Calculated properties

| crystal | case | theory | remark | E_def(surface) [eV] | adsorbate preparation energy [eV] | interaction energy of the deformed adsorbate and surface [eV] | nonlocal dispersion contribution to the adsorption energy [eV] | zero-point energy change upon adsorption (ΔZPE) [eV] | maximum adsorbate vibrational wavenumber (harmonic approximation) [cm-1] |
|---|---|---|---|---|---|---|---|---|---|
| BF3 on GaN(0001) with the top Ga atoms 75% NH2- and 25% NH3-covered | molecular adsorption, coverage 0.95 nm⁻² | r²SCAN+rVV10 | the slab has an unscreened polarization field | 0.81 | 1.73 | -3.76 | -0.21 | 0.03 | 1125 |